* Mg4CdO5 [Immm, no. 71]: LDA mean electron mass 0.34 m_e